We ran mTASK on neutral Sc<sub>Zn</sub> in tetragonal ScZn<sub>2</sub>Ga (P4/mmm, #123) (32-atom supercell) and found that its average DOS within approximately ±0.4 eV of the Fermi level is 0.446 states/eV per atom.
When a neutral Ga-on-N antisite in Sc7Ga3N2 (Cmmm) (24-atom cell, from the pure elements) is calculated with HSE06 (remark: doubtful: it includes the strain energy of another functional's geometry), the formation enthalpy is 6.40 eV.
When a (11-20) slab of hexagonal ZrAgAl (P6<sub>3</sub>/mmc, #194) (9.1-Å-thick slab) is calculated with MS0, the vacuum work function is 4.29 eV.
We ran r2SCAN+D3(BJ) on the (010) surface of Rb2PdO2 (Cmc21) (16.8 Å film) and found that its surface energy σ is 0.81 J m-2.
We ran PBEsol on a (010) film of GaAl2N3 (about 14 Å thick ({110} on the underlying cubic axes)) and found that its valence band maximum below the vacuum level is 5.83 eV.
We ran r2SCAN+D3(BJ)-ATM on rhombohedral MgCdZn<sub>2</sub>Te<sub>4</sub> (R3m, #160) and found that its harmonic mean of the directional hole effective masses is 0.303 mₑ.
We ran WC on a (010) slab of double perovskite Ca<sub>2</sub>CrSbO<sub>6</sub> (11.0-Å-thick slab) and found that its maximum site-projected spin moment is 2.568 μ_B.
When Nb<sub>V</sub> (site 2 of 2) in monoclinic V<sub>2</sub>WMoSi<sub>8</sub> (P2/m, #10) (1 out of 4) is calculated with BLYP, the average DOS within approximately ±0.4 eV of the Fermi level is 0.316 states/eV per atom.